Computed values

silicon(IV) oxide in Cc was studied in GLLB-SC (remark: doubtful), where its hole effective mass (harmonic mean over directions) equals 2.584 m_e.